1. wurtzite-stannite MnCu2SiSe4, gallium incorporated on the silicon sublattice, 1 of 4 replaced: PBEsol+DMFT largest lasting moment of a d shell in the paramagnet 4.792 μB, largest instantaneous moment of a d shell 4.814 μB
2. NiZrGe half-Heusler: PBEsol+DMFT largest lasting moment of a d shell in the paramagnet 0.000 μB, largest instantaneous moment of a d shell 1.016 μB
3. AlFeF6 [P-31c], neutral antisite iron on the aluminum sublattice, 48-atom simulation cell: PBEsol+DMFT largest lasting moment of a d shell in the paramagnet 4.811 μB, largest instantaneous moment of a d shell 4.829 μB
4. Rh2Cr [I41/amd], (001) surface, 5.6 Å thick layer: PBEsol+DMFT largest lasting moment of a d shell in the paramagnet 3.669 μB, largest instantaneous moment of a d shell 3.895 μB
5. HfZr2NbN4 [P2/m], O substituting for N (next to 2 Hf, 1 Nb and 3 Zr), 1 in 16: PBEsol+DMFT largest lasting moment of a d shell in the paramagnet 0.157 μB, largest instantaneous moment of a d shell 1.616 μB
6. V4GaIn3O16 [C2]: PBEsol+DMFT largest lasting moment of a d shell in the paramagnet 0.000 μB, largest instantaneous moment of a d shell 1.454 μB
7. Ni3Co5Fe2 [P3m1], manganese incorporated on the iron sublattice (next to 3 Co, 6 Fe and 3 Ni), 16.7% Mn doping: PBEsol+DMFT largest lasting moment of a d shell in the paramagnet 1.248 μB, largest instantaneous moment of a d shell 2.419 μB
8. Ti8CN4 [R-3m]: PBEsol+DMFT largest lasting moment of a d shell in the paramagnet 0.133 μB, largest instantaneous moment of a d shell 1.558 μB
9. V3FeGaSe8 [R3m], neutral Se vacancy (next to 1 Fe, 1 Ga and 2 V), 26-atom cell: PBEsol+DMFT largest lasting moment of a d shell in the paramagnet 2.329 μB, largest instantaneous moment of a d shell 2.658 μB
10. SnPtTi6 [Pm-3], zinc incorporated on the platinum sublattice, 1 of 4 replaced: PBEsol+DMFT largest lasting moment of a d shell in the paramagnet 0.186 μB, largest instantaneous moment of a d shell 1.674 μB
11. IrPbNaH6 [F-43m], manganese incorporated on the iridium sublattice, 1 of 4 replaced: PBEsol+DMFT largest lasting moment of a d shell in the paramagnet 2.171 μB, largest instantaneous moment of a d shell 2.500 μB
12. MnScGe [P-62m], (10-10) surface, 5.6 Å thick layer: PBEsol+DMFT largest lasting moment of a d shell in the paramagnet 3.320 μB, largest instantaneous moment of a d shell 3.510 μB